HgAlInS2Se2 (C2, monoclinic), V_In^×, 35-atom cell
functional: HSE06@PBE
calculated highest occupied to lowest unoccupied eigenvalue gap: 1.355 eV
cell spin magnetic moment: 1 μB
maximum spin magnetic moment on a single atom: 0.241 μB

ordered LuAl0.5Ga0.5B4 (Amm2, orthorhombic), Ga_Lu^×, 24-atom cell, from the pure elements
functional: MACE-MPA-0 (machine-learned potential)
formation energy E_f: 4.7 eV